DFT results

formula & space group & system & theory & remark & formation energy [eV atom⁻¹] & experiment \\
\hline
Li$_3$AlGa$_2$S$_6$ (lithium aluminum gallium sulfide) & - & 2D sheet & PET-OMat-S (machine-learned potential) & - & -0.93 & - \\
VNi3Si8 & Cmmm & - & RPBE & - & -0.15 & - \\
Au3Ag3Sn2 & Pmm2 & - & LDA & doubtful: it includes the strain energy of another functional's geometry & 0.08 & - \\
silicon carbide (SiC) & No. 194 & - & PBE+D3(BJ) & - & 0.30 & SiC (3C, F-43m): formation enthalpy -66.9 kJ/mol (300 K) \\
BiTlTe$_2$ (bismuth thallium telluride) & No. 140 & - & GGA-PBEsol & - & -0.14 & - \\
MnNiO$_{6}$Ti$_{2}$ & #146 & - & GGA-PBEsol & not the ground state & -2.29 & - \\
InB2N3 & Cm & - & GGA-PBE & - & -0.59 & - \\
HgZnSeTe & No. 156 & - & PBE+D3(BJ) & - & -0.25 & - \\
BaRbFe4As4 & Cmmm & spins ferromagnetic & LDA & doubtful: it includes the strain energy of another functional's geometry & -0.50 & - \\
aluminum nitride (AlN) & No. 194 & starting from the NiAs-type structure & PET-OMat-S+D3(BJ) (machine-learned potential) & - & -1.29 & AlN (hexagonal, P63mc): formation enthalpy -318 kJ/mol (298 K) \\
Ga$_5$PAs$_2$Sb$_2$ & No. 160 & - & GGA-PBEsol & - & -0.21 & - \\
AuSbO$_2$ & No. 166 & - & revPBE & doubtful: it includes the strain energy of another functional's geometry & -0.18 & - \\